Computed values

| crystal | symmetry | theory | result |
|---|---|---|---|
| Y₆Te₅S | No. 12 | r2SCAN+rVV10 | plasma frequency 1.11 eV; rms Fermi velocity 2.74 ×10⁵ m/s; resistivity times mean free path 123 ×10⁻¹⁶ Ω m²; lowest plasma frequency 0.95 eV; highest plasma frequency 1.34 eV; resistivity times mean free path along best axis 91.9 ×10⁻¹⁶ Ω m² |
| Ba2PtCuAl4 | Amm2 | r²SCAN | interband ε2 (0.5 eV) 49; interband ε2 (0.75 eV) 48; interband ε2 (1 eV) 24; interband ε2 (1.25 eV) 19; interband ε2 (1.5 eV) 14; interband ε2 (2 eV) 11 |